First-principles data

| crystal | space group | system | theory | remark | result |
|---|---|---|---|---|---|
| Ta2Co | I4/mcm | Ir substituting for Co, 1 in 8 | r2SCAN | - | electronic density of states near the Fermi level (within about 0.4 eV) 0.862 states/eV per atom |
| La2AuAl6Ge4 | R-3m | neutral Al-on-Ge antisite (site 1 of 2), 52-atom cell | PBEsol | - | electronic density of states near the Fermi level (within about 0.4 eV) 0.299 states/eV per atom |
| YFe₃Ni₂ intermetallic | P6/mmm, hexagonal | neutral missing Y atom (VY), 36-site supercell | PBEsol | - | electronic density of states near the Fermi level (within about 0.4 eV) 1.130 states/eV per atom; spin polarization near the Fermi level -37.09 %; total spin moment per cell 45.54 μB; maximum site-projected spin moment 2.357 μB |
| zirconium cobalt germanide (Zr₃Co₄Ge₄) | C2/m, monoclinic | Zn incorporated on the Co sublattice (ZnCo), 1-in-12 replacement | HSE06 | - | electronic density of states near the Fermi level (within about 0.4 eV) 0.349 states/eV per atom |
| YPt4GaAl2 | R-3m | - | PBEsol | - | electronic density of states near the Fermi level (within about 0.4 eV) 0.259 states/eV per atom |
| Ag4In5 | C2/m | Pb substituting for In (10-fold site), 1 in 15 | HISS | - | electronic density of states near the Fermi level (within about 0.4 eV) 0.267 states/eV per atom |
| magnesium copper antimonide (MgCuSb) | Cmc2₁, orthorhombic | Bi incorporated on the Sb sublattice (BiSb), 1-in-8 replacement | r2SCAN | - | electronic density of states near the Fermi level (within about 0.4 eV) 0.125 states/eV per atom |
| lutetium thallium carbide (Lu₃TlC) | Pm-3m, cubic | - | SG4 | - | electronic density of states near the Fermi level (within about 0.4 eV) 0.246 states/eV per atom |
| zirconium gold arsenide (Zr₄AuAs) | P4/mcc, tetragonal | Ti incorporated on the Zr sublattice (TiZr), 1-in-16 replacement | HSE06 | - | electronic density of states near the Fermi level (within about 0.4 eV) 0.611 states/eV per atom |
| B2 FeSi | - | Sb incorporated on the Si sublattice (SbSi), 1-in-16 replacement | LDA | - | electronic density of states near the Fermi level (within about 0.4 eV) 0.652 states/eV per atom |
| HfZrNi₃ intermetallic | Cmc2₁, orthorhombic | - | LDA | - | electronic density of states near the Fermi level (within about 0.4 eV) 0.982 states/eV per atom |
| Ba₂Rh₃IrSn₄ intermetallic | P-4m2, tetragonal | neutral Ir self-interstitial (Irᵢ), 30-site supercell | PBEsol | - | electronic density of states near the Fermi level (within about 0.4 eV) 0.587 states/eV per atom |
| Ca2MgNi2 | C2/m | - | r2SCAN | - | electronic density of states near the Fermi level (within about 0.4 eV) 0.472 states/eV per atom |
| uranium rhenium silicide (U₄Re₇Si₆) | Im-3m, cubic | - | r2SCAN+D3(BJ) | - | electronic density of states near the Fermi level (within about 0.4 eV) 0.773 states/eV per atom |
| moncheite (PtTe₂) | - | Sn incorporated on the Te sublattice (SnTe), with 8.33% tin | r2SCAN | - | electronic density of states near the Fermi level (within about 0.4 eV) 0.316 states/eV per atom |
| Zr6RuTeSe | P-6 | - | HSE06 | - | electronic density of states near the Fermi level (within about 0.4 eV) 0.560 states/eV per atom; Hill-averaged shear modulus GH 66.72 GPa; Young's modulus (Voigt–Reuss–Hill average) 170.5 GPa; ω_max(Γ) of the simulation cell 231.8 cm^-1; enthalpy of mixing ΔH_mix from the P-62m end members Zr₆RuTe₂ and Zr₆RuSe₂ 0.352 meV/atom; Poisson's ratio (Voigt–Reuss–Hill average) 0.278 |
| magnesium iron tin oxide (MgFeSn₂O₆) | R3, rhombohedral | neutral Sn-on-Fe antisite defect (SnFe), 40-site supercell | HSE06 | - | electronic density of states near the Fermi level (within about 0.4 eV) 0.000 states/eV per atom; total spin moment per cell 12 μB; maximum site-projected spin moment 3.558 μB |
| magnesium iridium cadmium silicide (Mg₃Ir₂CdSi₂) | Cm, monoclinic | - | optPBE-vdW | - | electronic density of states near the Fermi level (within about 0.4 eV) 0.221 states/eV per atom |
| Nb₈Ru intermetallic | I4/mmm, tetragonal | - | PBEsol | - | electronic density of states near the Fermi level (within about 0.4 eV) 0.962 states/eV per atom |
| magnesium titanium indium carbide (MgTi₄InC₂) | P-6m2, hexagonal | neutral In-on-Mg antisite defect (InMg), 32-site supercell | r2SCAN | - | electronic density of states near the Fermi level (within about 0.4 eV) 0.520 states/eV per atom |
| Pd6CuSn2 | P42/mnm | In substituting for Pd (13-fold site), 1 in 24 | HSE06 | - | electronic density of states near the Fermi level (within about 0.4 eV) 0.324 states/eV per atom |
| Y₃NiAl₃ intermetallic | P-1, triclinic | neutral Ni self-interstitial (Niᵢ), 28-site supercell | PBEsol | doubtful: it relaxed to a cell whose proportions differ from the given one's by over 8% | electronic density of states near the Fermi level (within about 0.4 eV) 0.809 states/eV per atom |
| Pd9Cu2Zn | P4/mmm | Al substituting for Zn, 1 in 4 | r2SCAN | - | electronic density of states near the Fermi level (within about 0.4 eV) 0.853 states/eV per atom |
| NaBi₂ intermetallic | Fd-3m, cubic | K incorporated on the Na sublattice (KNa), with 12.5% potassium | AM05 | doubtful | electronic density of states near the Fermi level (within about 0.4 eV) 0.292 states/eV per atom |
| Ta₂Pd₉Au intermetallic | P4/mmm, tetragonal | neutral Au-on-Ta antisite defect (AuTa), 24-site supercell | r2SCAN | - | electronic density of states near the Fermi level (within about 0.4 eV) 0.593 states/eV per atom |
| lanthanum palladium indium germanide (La₂Pd₄InGe₃) | P-4m2, tetragonal | neutral O at an interstitial site (Oᵢ), 30-site supercell | TM | - | electronic density of states near the Fermi level (within about 0.4 eV) 0.517 states/eV per atom |
| titanium tungsten niobium selenide (TiW₂NbSe₈) | P-6m2, hexagonal | - | LDA | - | electronic density of states near the Fermi level (within about 0.4 eV) 0.367 states/eV per atom |
| hafnium tantalum aluminum carbide (Hf₃TaAl₂C₂) | P3m1, trigonal | - | PBEsol | - | electronic density of states near the Fermi level (within about 0.4 eV) 0.331 states/eV per atom |
| CaYO4 | Cm | P substituting for O (site 2 of 4), 25% P | HSE06 | - | electronic density of states near the Fermi level (within about 0.4 eV) 0.115 states/eV per atom |
| Sc3RhIn3Sn2 | P31m | neutral Sn vacancy, 27-atom cell | AM05 | - | electronic density of states near the Fermi level (within about 0.4 eV) 0.515 states/eV per atom |
| fluorite-type CoSi₂ | - | Ni incorporated on the Si sublattice (NiSi), 1-in-32 replacement | HSE03 | - | electronic density of states near the Fermi level (within about 0.4 eV) 0.320 states/eV per atom |
| MgAg₅Ga₆ intermetallic | C2/m, monoclinic | neutral Mg-on-Ag antisite defect (MgAg) (next to 6 Ag and 6 Ga), 36-site supercell | r2SCAN | - | electronic density of states near the Fermi level (within about 0.4 eV) 0.321 states/eV per atom |